Computed values

Within vdW-DF-C09, ScSbO₃ (R3m, #160) is found to have a harmonic mean of the directional hole effective masses of 1.671 mₑ.

Within TASK, Cd3HgSTe3 (Pm) is found to have a harmonic mean of the directional hole effective masses of 0.267 mₑ.

Cd₂Mg₂HgZnS₆ (Cm, #8) was studied in DFT-r2SCAN, where its harmonic mean of the directional hole effective masses equals 0.593 mₑ, its max. Γ phonon freq. (computed cell) equals 373.2 cm⁻¹ and its excess enthalpy over a mechanical mixture of Cm Cd₂Hg₃ZnS₆ and Cm Cd₂Mg₃ZnS₆ equals -1.923 meV/atom.

BaAs₂P (C2/m, #12) was studied in HLE17, where its harmonic mean of the directional hole effective masses equals 0.708 mₑ.